r2SCAN meta-GGA run on zirconium impurity at the CSL Σ3 (111)[1-10] symmetric tilt boundary in face-centred cubic rhodium, one segregated atom for every 0.75 nm² of boundary (remark: only its sign was checked against measurements; the host has moments that may be an artifact) finished: solute-induced change in the work of separation per solute atom in the Rice-Wang model, lowest-energy site on either fracture surface (negative = embrittling) = -0.31 eV, change in work of separation per unit area (solute at its most stable site on either fracture surface) = -0.07 J/m²
DFT (PBEsol) run on Mn replacing Co at the coincident-site interface formed by Si-terminated CoSi2(111) and Ta-terminated WC-type TaN(0001), areal solute density 1/0.86 nm⁻², commensurate 7:12 surface cells, θ = 10.9°, ε(TaN) = -2.2%, -2.2% (remark: the same calculation in r2SCAN missed its lab check; an idealized interface, with no sites tried inside the TaN; the conductor would break within itself first) finished: solute-induced change in the work of separation per solute atom in the Rice-Wang model, solute on the TaN side after fracture (negative = embrittling) = 2.13 eV
r2SCAN meta-GGA run on Pd occupying Al sites at the (211) twin boundary of θ-CuAl2, one segregated atom for every 0.74 nm² of boundary (remark: not checked against measurements) finished: Δ(2γ_int) per solute atom in the Rice-Wang model, solute in the as-cleaved position (negative = embrittling) = 0.66 eV, W_sep(segregated) − W_sep(clean), as-cleaved solute position = 0.14 J/m², surface segregation energy from a substitutional site in bulk CuAl2, solute left at its as-cleaved site (negative if bound) = -0.04 eV
RPBE run on Sn at the coincidence interface of Ru(0001) with bcc Ta(110), 1 solute per 0.76 nm², 6:5 surface unit cell match, twist angle 19.5°, Ta strain 0.2% and -1.8% (remark: the same calculation in r2SCAN missed its lab check; an idealized interface, with no sites tried inside the Ta; the conductor would break within itself first) finished: Rice-Wang strengthening energy per solute atom (positive = strengthening, negative = embrittling), solute remaining on the Ru surface = -1.96 eV
DFT (PBEsol) run on chromium at the coincidence-lattice interface of molybdenum (110) with the titanium-terminated (111) face of TiN, areal solute density 1/0.98 nm⁻², commensurate 14:13 surface cells, θ = 0.8°, ε(TiN) = 0.2%, -2.7% (remark: the same calculation in r2SCAN missed its lab check; an idealized interface, with no sites tried inside the TiN) finished: solute-induced change in the work of separation per solute atom in the Rice-Wang model, solute on the TiN side after fracture (negative = embrittling) = 1.04 eV
DFT (PBEsol) run on Ar at the bcc Mo Σ5 (310)[001] symmetric tilt GB, one segregated atom for every 0.78 nm² of boundary (remark: only its sign in r2SCAN was checked against measurements) finished: solute-induced change in the work of separation per solute atom in the Rice-Wang model, lowest-energy site on either fracture surface (negative = embrittling) = -6.42 eV
r2SCAN meta-GGA run on Mn substituting for Al at the coincidence interface of IrAl(110) with Ta-terminated WC-type TaN(0001), one solute atom per 1.14 nm², matched at 9:16 surface cells, rotated by 5.9°, TaN strained by -0.4% and -4.2% (remark: this method missed its lab check; an idealized interface, with no sites tried inside the TaN; the host has moments that may be an artifact; the conductor would break within itself first) finished: solute-induced change in the work of separation per solute atom in the Rice-Wang model, solute on the IrAl side after fracture (negative = embrittling) = 0.30 eV, W_sep(segregated) − W_sep(clean) per unit area, solute on the IrAl fracture surface = 0.04 J/m²
r2SCAN meta-GGA run on platinum at the coincidence-lattice interface of copper (111) with the titanium-terminated (111) face of TiN, areal solute density 1/0.66 nm⁻², commensurate 4:3 surface cells, θ = 30°, ε(TiN) = -2.4%, -2.4% (remark: this method missed its lab check; an idealized interface, with no sites tried inside the TiN; the conductor would break within itself first) finished: Rice-Wang strengthening energy per solute atom (positive = strengthening, negative = embrittling), solute remaining on the Cu surface = 0.32 eV, solute-induced change in work of separation, with the solute on the Cu side after fracture = 0.08 J/m²
RPBE run on Al-site Ti at the commensurate Al3Sc(111)/TaN(0001) heterointerface, with TaN in the WC structure type and N-terminated, areal solute density 1/0.87 nm⁻², commensurate 1:4 surface cells, θ = 0°, ε(TaN) = -1.6%, -1.6% (remark: the same calculation in r2SCAN missed its lab check; an idealized interface, with no sites tried inside the TaN; a lower, rearranged form isn't counted; the conductor would break within itself first; the fracture surfaces are metastable) finished: solute-induced change in the work of separation per solute atom in the Rice-Wang model, solute on the Al3Sc side after fracture (negative = embrittling) = 1.31 eV
r2SCAN meta-GGA run on P at the coincidence interface of Ir(111) with N-terminated WC-type TaN(0001), one solute atom per 1.02 nm², matched at 16:13 surface cells, rotated by 13.9°, TaN strained by 2.7% and 2.7% (remark: this method missed its lab check; an idealized interface, with no sites tried inside the TaN; the fracture surfaces are metastable) finished: Rice-Wang strengthening energy per solute atom (positive = strengthening, negative = embrittling), solute remaining on the Ir surface = -0.94 eV, solute-induced change in work of separation, with the solute on the Ir side after fracture = -0.15 J/m²
r2SCAN meta-GGA run on B at the coincidence-site-lattice interface Ru(0001)/β-Si3N4(0001), areal solute density 1/1.58 nm⁻², commensurate 25:3 surface cells, θ = 30°, ε(Si3N4) = 2.6%, 2.6% (remark: this method missed its lab check; an idealized interface, with no sites tried inside the Si3N4; a lower, rearranged form isn't counted; the fracture surfaces are metastable; includes a transfer of charge that parted faces wouldn't have) finished: solute-induced change in the work of separation per solute atom in the Rice-Wang model, solute on the Si3N4 side after fracture (negative = embrittling) = 0.55 eV, W_sep(segregated) − W_sep(clean) per unit area, solute on the Si3N4 fracture surface = 0.06 J/m²
RPBE run on N-segregated Cu(111)/wz-AlN(0001) coincidence interface, Al-terminated, areal solute density 1/0.72 nm⁻², commensurate 13:9 surface cells, θ = 13.9°, ε(AlN) = -2.2%, -2.2% (remark: the same calculation in r2SCAN missed its lab check; an idealized interface, with no sites tried inside the AlN; the conductor would break within itself first) finished: Rice-Wang strengthening energy per solute atom (positive = strengthening, negative = embrittling), solute remaining on the Cu surface = 0.93 eV
RPBE run on Ag at the Rh(111)/TaN(0001) coincidence interface with Ta-terminated WC-type TaN, areal solute density 1/1.00 nm⁻², commensurate 16:13 surface cells, θ = 13.9°, ε(TaN) = 1.5%, 1.5% (remark: the same calculation in r2SCAN missed its lab check; an idealized interface, with no sites tried inside the TaN; the conductor would break within itself first) finished: Rice-Wang strengthening energy per solute atom (positive = strengthening, negative = embrittling), solute remaining on the Rh surface = -0.76 eV
DFT (PBEsol) run on Hf at the Σ13 (320)[001] symmetric tilt grain boundary in fcc Cu, one solute atom per 0.69 nm² (remark: only its sign in r2SCAN was checked against measurements) finished: solute-induced change in the work of separation per solute atom in the Rice-Wang model, lowest-energy site on either fracture surface (negative = embrittling) = 0.84 eV
DFT (PBEsol) run on Bi at the coincidence interface of Mo(110) with bcc Ta(110), one solute atom per 0.63 nm², matched at 9:8 surface cells, rotated by 19.5°, Ta strained by 1.1% and 1.1% (remark: the same calculation in r2SCAN missed its lab check; an idealized interface, with no sites tried inside the Ta; an atom of the conductor has entered the other material) finished: Rice-Wang strengthening energy per solute atom (positive = strengthening, negative = embrittling), solute remaining on the Mo surface = -4.91 eV
r2SCAN meta-GGA run on Ge at the (11-22)[1-100] symmetric tilt grain boundary in hcp Ru, one solute atom per 0.95 nm² (remark: only its sign was checked against measurements; the host has moments that may be an artifact) finished: solute-induced change in the work of separation per solute atom in the Rice-Wang model, lowest-energy site on either fracture surface (negative = embrittling) = -1.87 eV, change in work of separation per unit area (solute at its most stable site on either fracture surface) = -0.32 J/m²